According to DFT (PBEsol), rhombohedral Sr$_{2}$AuP (space group R$\bar{3}$m, #166) has a conduction-band effective mass of 0.21 m₀.